DFT results

* SiO₂ layer on the 4H-SiC(112̄0) surface, C atom (bonded to 1 H at 1.10 Å and 3 Si at 1.85 to 1.88 Å; bonded to the added H; 2.2 Å into the 4H-SiC from the interface) at a Si vacancy with added 2 H (charge -2; 2.2 Å into the 4H-SiC from the interface) in a stack: HSE06 hybrid DFT (remark: one small model of the interface) net charge on C from ground-state IAO population analysis -1.02 e